LDA run on K2OsO2Cl4 (space group I4/mmm), (101) surface, 10.8 Å film finished: IP = 6.1 eV
TASK run on K₂HgCl₄ (space group C2/m), (010) facet, 8.3 Å thick film finished: IP = 6.8 eV
HSE06 run on NaMg2InSe4 (space group I-42m), (100) surface, 15.6 Å film finished: IP = 6.1 eV
PBEsol run on Mg3BN3 (space group P4/mmm), (110) surface, 6.5 Å film finished: IP = 3.9 eV
r2SCAN+D3(BJ) run on α-cristobalite germanium dioxide, (001) facet, 5.4 Å thick film finished: IP = 8.4 eV
HSE06 run on RbAuS₂ (space group P4/mbm), (100) facet, 15.3 Å thick film finished: IP = 6.0 eV
HSE12s+SOC run on Ba₆PtS₅ (space group C2/m), (010) facet, 6.7 Å thick film finished: IP = 4.0 eV
r²SCAN run on ZnVO3 (space group Pnma), (001) surface, 5.0 Å film finished: IP = 5.0 eV
GAM run on ordered Hf₀.₅Ti₀.₅Se₂ (space group Imma), (110) facet, 5.2 Å thick film finished: IP = 5.4 eV
r²SCAN run on BaSrCrO₄ (space group P2₁/m), (110) facet, 8.0 Å thick film finished: IP = 2.6 eV
PBEsol+D3(BJ) run on LiHTe (space group Pmc2₁), (110) facet, 11.2 Å thick film finished: IP = 5.0 eV
PBEsol+D3 run on GaO (space group Immm), (010) surface, 7.9 Å film finished: IP = 5.4 eV
HSE06 run on CaAuP (space group P6₃/mmc), (11-20) facet, 4.2 Å thick film finished: IP = 4.3 eV
TASK run on BaCdS2 (space group Pnma), (001) surface, 6.9 Å film finished: IP = 6.3 eV
HISS run on KGaPo₂ (space group I4/mcm), (101) facet, 8.2 Å thick film finished: IP = 5.1 eV
LDA run on HfTeH₂ (space group R3m), (11-20) facet, 8.9 Å thick film finished: IP = 5.0 eV